First-principles data

LuF3 (P-3c1) (uniaxial strain ∥ [0001]: +3.6%) was studied in PBE+D3 (remark: doubtful), where its hole mass (harmonic mean over directions) equals 3.345 m_e.
Cu3In2AlO6 (C2/m) was studied in PBEsol (remark: doubtful), where its hole mass (harmonic mean over directions) equals 3.584 m_e.
Within LDA, LiGePO5 (Pnma) (remark: doubtful) is found to have a hole mass (harmonic mean over directions) of 2.438 m_e.
Within AM05, Ca3BeF8 (Cmmm) (remark: doubtful) is found to have a hole mass (harmonic mean over directions) of 3.247 m_e.
Sn3Zr2TiO9 (Amm2) was studied in PBEsol, where its hole mass (harmonic mean over directions) equals 0.514 m_e.
Within LDA, ordered ZnSe0.5Te0.5 (P3m1) (remark: doubtful: the gap is so narrow that the bands may be inverted) is found to have a hole mass (harmonic mean over directions) of 0.134 m_e.
Within RPBE, a 2D sheet of ordered Hf0.6Zr0.4S2 is found to have a hole mass (harmonic mean over directions) of 0.263 m_e.
Within rev-vdW-DF2, PAsO4 (Pnma) (-3% biaxial strain in the (100) plane, other dimensions held) (remark: doubtful) is found to have a hole mass (harmonic mean over directions) of 2.829 m_e.
TiO2 (P3221) (+1.6% axial strain along [1-100] at fixed cross-section) was studied in PBEsol+U (remark: doubtful), where its hole mass (harmonic mean over directions) equals 1.734 m_e. Measurements on unstrained TiO2 (anatase, I41/amd) find a hole mass of 0.8 m_e (298 K).
Within r2SCAN, Y2In3BN6 (Cm) is found to have a hole mass (harmonic mean over directions) of 1.155 m_e.
Se5S (P1) was studied in rev-vdW-DF2 (remark: doubtful), where its hole mass (harmonic mean over directions) equals 0.287 m_e.
MgCd5S6 (P31m) (+1% uniaxial strain along [0001]) was studied in r2SCAN, where its hole mass (harmonic mean over directions) equals 0.489 m_e, its energy relative to the unstrained cell equals 0.442 meV/atom and its uniaxial stress, positive in tension equals 0.669 GPa.
Pb2SbNbO6 (Amm2) ((001) biaxial strain, ε∥ = +2.4%, ε⊥ = 0) was studied in r2SCAN, where its hole mass (harmonic mean over directions) equals 0.451 m_e.
Y2Se3 (Pnma) (+1% biaxial strain in the (001) plane) was studied in rev-vdW-DF2, where its hole mass (harmonic mean over directions) equals 0.485 m_e, its energy relative to the unstrained cell equals 1.788 meV/atom and its mean in-plane stress, positive in tension equals 1.194 GPa.
A 2D sheet of MnI2 (in the CrI2 lattice) was studied in WC (remark: doubtful), where its hole mass (harmonic mean over directions) equals 0.502 m_e.
ScAl2GaO6 (R3) was studied in LDA (remark: doubtful), where its hole mass (harmonic mean over directions) equals 4.514 m_e.